{"formula": "O vacancy with added H near the interface of SiO2 on the polar faces of GaN", "case": "GaN(0001)/a-SiO2, Ga face, interface 1, distance 0.7 Å into a-SiO2", "xc": "r2SCAN", "remark": "one site in one model; the passivant doesn't stay bonded at the defect; not checked against measurements", "binding energy (positive if bound) relative to interstitial H 3.9 Å into the amorphous SiO2 (Fermi level at the VBM of GaN) [eV]": -1.35}